Simulation summary

SiSe [Pnma], (100) surface; HSE06, as a correction to r2SCAN+rVV10; ionisation energy by HSE06: 4.74 eV; electron affinity by HSE06: 4.02 eV
ZrFeF6 [#148], (01-12) surface plane; HSE06, as a correction to r2SCAN+rVV10; ionisation energy by HSE06: 6.66 eV; electron affinity by HSE06 at the most stable face: 2.79 eV
MgO [Fm-3m], (100) surface, against: CdTe; HSE06, as a correction to r2SCAN+rVV10; ionisation energy by HSE06: 6.09 eV; electron affinity by HSE06: -0.59 eV; vs measured: ionisation energy 6.7 eV (rock-salt, (100) face); MgO (Fm-3m): electron affinity 1 eV
Y2CaO4 [#227], (100) surface plane; HSE06, as a correction to r2SCAN+rVV10; ionisation energy by HSE06: 5.95 eV; electron affinity by HSE06 at the most stable face: 0.11 eV
NbCu3Se2S2 [#35], (110) surface plane; HSE06, as a correction to r2SCAN+rVV10; ionisation energy by HSE06: 5.11 eV; electron affinity by HSE06 at the most stable face: 2.81 eV
TiNa2P2 [#72], (010) surface plane, against: CdTe; HSE06, as a correction to r2SCAN+rVV10; ionisation energy by HSE06: 3.74 eV; electron affinity by HSE06: 2.84 eV
TeO2 [P212121], (011) surface, against: SiC; HSE06, as a correction to r2SCAN; ionisation energy by HSE06: 6.86 eV; electron affinity by HSE06: 2.59 eV
SnZn2GeP4 [#82], (110) surface plane; HSE06, as a correction to r2SCAN+rVV10 (remark: about 0.4 eV less on a face of like energy); ionisation energy by HSE06: 5.65 eV; electron affinity by HSE06: 3.75 eV